Simulation summary

## HfWC2 [R-3m]
PET-OMAD-S (machine-learned potential) results
atomic volume: 11.1 Å³ per atom

## ordered Ge1.5Si1.5C [P3m1]
PW91 results
remark: doubtful: it includes the strain energy of another functional's geometry
formation energy from the elements: 0.99 eV/atom

## SrFe2HfO6 [R32]
DFT-PBE results
remark: not the ground state
calculated density: 7.092 g/cm³
mean nearest-neighbor separation: 2.004 Å
unit cell dimension a: 5.433 Å
c-axis lattice parameter: 13.02 Å
avg. NN distance at the Sr site (3 neighbors): 2.403 Å

## NbMoS4, 2D sheet, biaxial strain ε∥ = +2%
DFT-PBE results
computed electronic band gap: 0.00 eV

## SnGeSi2O8 [P3]
DFT-PBEsol results
atomic volume: 18.2 Å³ per atom

## ZrW3C4 [R-3m]
SevenNet-l3i5 (machine-learned potential) results
B0: 305 GPa

## GeSi5C6 [P3m1]
PET-OMAD-S+D3(BJ) (machine-learned potential) results
C44: 146.5 GPa

## CuGaSn [I4mm]
PET-OMat-S (machine-learned potential) results
formation energy from the elements: 0.08 eV/atom